First-principles data

Q: What does r2SCAN meta-GGA give for gadolinium-doped HfO2, antipolar orthorhombic phase (Pbca), 12.5% of cation sites doped, 3.12% of oxygen sites vacant as compensation (stress-free, Hf28Gd4O62 SQS supercell, one configuration) (remark: not checked against measurements; 4f levels left out)?
A: The theoretical energy band gap (counting any defect levels) is 4.35 eV.

Q: What does HSE06 on r²SCAN+rVV10 geometries give for anatase TiO2 with 1 Al for Ti and 1 V for Ti in 8 formula units (lowest arrangement found, stress-free, space group P2) (remark: not checked against measurements)?
A: The theoretical energy band gap is 3.10 eV.

Task: estimate the HSE06 on r²SCAN+rVV10 geometries result for Al0.75Sc0.25N (wurtzite), Ga content 25% of cation sites (zero stress, single Al24Sc12Ga12N48 SQS, lowest-energy unconstrained switching path found, 48 f.u. reversed).
Answer: theoretical energy band gap (at the transition state) 4.02 eV

Q: What does HSE06 on r²SCAN+rVV10 geometries give for polar orthorhombic (Pca21) HfO2 with Al on 6.25% of the cation sites and compensating vacancies on 1.56% of the O sites ((001) film at 0% biaxial strain, one quasi-random Hf30Al2O63 cell, uniform polarization reversal through the tetragonal structure) (remark: the tetragonal structure is distorted)?
A: The theoretical energy band gap (at the transition state) is 5.46 eV.

Task: estimate the HSE06 on r²SCAN+rVV10 geometries result for Ca-doped polar orthorhombic Hf0.5Zr0.5O2 (Pca2₁) with Ca on 3.12% of cation sites and charge-compensating vacancies on 1.56% of O sites (biaxially strained (-2%) (001) film, single Zr16Hf15CaO63 SQS, coherent polarization reversal through the tetragonal structure).
Answer: theoretical energy band gap (at the transition state) 5.50 eV

Q: What does HSE06 on r²SCAN+rVV10 geometries give for Gd,F-codoped monoclinic Hf0.5Zr0.5O2 (P21/c) with Gd on 6.25% of cation sites and F on 3.12% of anion sites (stress-free, Hf15Zr15Gd2O62F2 SQS supercell, one configuration) (remark: not checked against measurements; 4f levels left out)?
A: The theoretical energy band gap (counting any defect levels) is 5.47 eV.

Task: estimate the r²SCAN+rVV10 result for the antipolar Pbca phase of HfO2 with 12.5% of the cations replaced by Si, layer by layer, in adjacent cation planes normal to the b axis of the ferroelectric phase (unstrained Hf28Si4O64 supercell) (remark: not checked against measurements).
Answer: theoretical energy band gap (counting any defect levels) 4.15 eV

Q: What does r2SCAN meta-GGA give for tetragonal (P42/nmc) HfO2 with Gd on 3.12% of the cation sites and Nb on 3.12% of the cation sites (stress-free, one quasi-random Hf30GdNbO64 cell) (remark: not checked against measurements; 4f levels left out)?
A: The theoretical energy band gap (counting any defect levels) is 3.88 eV.

Task: estimate the HSE06 on r²SCAN+rVV10 geometries result for antipolar orthorhombic Hf0.5Zr0.5O2 (Pbca) with 6.25 cat.% Y, 6.25 cat.% Ga and charge-compensating oxygen vacancies (3.12% of O sites) (stress-free, Hf14Zr14Y2Ga2O62 SQS supercell, one configuration) (remark: not checked against measurements).
Answer: theoretical energy band gap (counting any defect levels) 5.26 eV

Task: estimate the DD-PBE0 on r²SCAN+rVV10 geometries result for rock-salt MgO with 4 Be for Mg in 16 formula units (one quasi-random cell, (111) film clamped to the lattice of VN, space group P1) (remark: not checked against measurements; for one orientation of the dopants).
Answer: theoretical energy band gap 7.90 eV

Q: What does HSE06 on r²SCAN+rVV10 geometries give for Mg and Ti co-doped wurtzite GaN (8.33% and 8.33% of cation sites, respectively) ((0001)-oriented film at -2% biaxial strain, single Ga40Mg4Ti4N48 special quasirandom structure) (remark: this method missed its lab check)?
A: The theoretical energy band gap (counting any defect levels) is 2.86 eV.

Q: What does r²SCAN+rVV10 give for hexagonal wurtzite GaN containing scandium on 25% of cation sites, arranged as whole columns along [0001] (unstrained Ga36Sc12N48 supercell) (remark: the same calculation in HSE06 missed its lab check)?
A: The theoretical energy band gap (counting any defect levels) is 2.85 eV.

Task: estimate the HSE06 on r²SCAN+rVV10 geometries result for polar orthorhombic (Pca21) Hf0.5Zr0.5O2 with Ge on 3.12% of the cation sites and uncompensated vacancies on 3.12% of the O sites (stress-free, one quasi-random Zr16Hf15GeO62 cell, uniform polarization reversal through the tetragonal structure).
Answer: theoretical energy band gap (at the transition state) 2.38 eV

Task: estimate the r²SCAN+rVV10 result for Sr and Ti co-doped wurtzite AlN (12.5% and 12.5% of cation sites, respectively) (stress-free, Al36Sr6Ti6N48 SQS supercell, one configuration) (remark: the same calculation in HSE06 missed its lab check).
Answer: theoretical energy band gap (counting any defect levels) 1.11 eV

Q: What does HSE06 on r²SCAN+rVV10 geometries give for TiO2 anatase (Imma-symmetry film with +1% equibiaxial strain in the (100) plane) (remark: not checked against measurements)?
A: The theoretical energy band gap is 3.71 eV.

Q: What does HSE06 on r²SCAN+rVV10 geometries give for Al0.75Sc0.25N, layered hexagonal, buckling suppressed by constraint, Ga dopant on 50% of cation sites (stress-free, Ga24Sc12Al12N48 SQS supercell, one configuration) (remark: this method missed its lab check)?
A: The theoretical energy band gap (counting any defect levels) is 3.19 eV.

Task: estimate the r²SCAN+rVV10 result for AlN (wurtzite), Gd content 41.7% of cation sites (stress-free, Al28Gd20N48 SQS supercell, one configuration) (remark: the same calculation in HSE06 missed its lab check; 4f levels left out).
Answer: theoretical energy band gap (counting any defect levels) 2.66 eV

Task: estimate the DFT (PBEsol) result for antipolar orthorhombic HfO2 (Pbca) with 6.25 cat.% La, 6.25 cat.% Gd and charge-compensating oxygen vacancies (3.12% of O sites) (stress-free, Hf28La2Gd2O62 SQS supercell, one configuration) (remark: not checked against measurements; 4f levels left out).
Answer: theoretical energy band gap (counting any defect levels) 4.20 eV

Q: What does HSE06 hybrid DFT give for tetragonal (P42/nmc) ZrO2 doped with Mo on 6.25% of the cation sites and charge-compensating vacancies on 3.12% of the cation sites (stress-free, Zr29Mo2O64 SQS supercell, one configuration) (remark: not checked against measurements; the tetragonal cell is distorted, and is tetragonal only on average)?
A: The theoretical energy band gap (counting any defect levels) is 3.80 eV.

Q: What does r²SCAN+rVV10 give for ZrO2 with the monoclinic P21/c structure, Ca acceptors on 3.12% of the cation sublattice, O-site vacancies (1.56%) providing charge compensation (stress-free, Zr31CaO63 SQS supercell, one configuration) (remark: not checked against measurements)?
A: The theoretical energy band gap (counting any defect levels) is 4.08 eV.

Q: What does HSE06 on r²SCAN+rVV10 geometries give for α-PbO2-like TiO2 with 2 Ti → Sc and 1 O vacancy per 12-formula-unit cell (space group P1, fully optimized lattice, most stable atomic arrangement found) (remark: not checked against measurements; the α-PbO2-type cell's phonons weren't tested)?
A: The theoretical energy band gap is 4.29 eV.

Q: What does HSE06 on r²SCAN+rVV10 geometries give for Ce-doped tetragonal ZrO2 (P42/nmc) with 6.25% of the cation sites substituted (epitaxial constraint: polar phase (001), biaxial strain -1%, orientation of lowest energy for this phase, 1 SQS, Zr30Ce2O64) (remark: not checked against measurements)?
A: The theoretical energy band gap (counting any defect levels) is 4.33 eV.

Q: What does HSE06 hybrid DFT give for Be and Ti co-doped wurtzite AlN (8.33% and 8.33% of cation sites, respectively) (stress-free, Al40Be4Ti4N48 SQS supercell, one configuration) (remark: this method missed its lab check)?
A: The theoretical energy band gap (counting any defect levels) is 3.38 eV.

Task: estimate the HSE06 hybrid DFT result for wurtzite AlN with B on 4.17% of the cation sites and Y on 4.17% of the cation sites (stress-free, one quasi-random Al44B2Y2N48 cell) (remark: this method missed its lab check).
Answer: theoretical energy band gap (counting any defect levels) 5.40 eV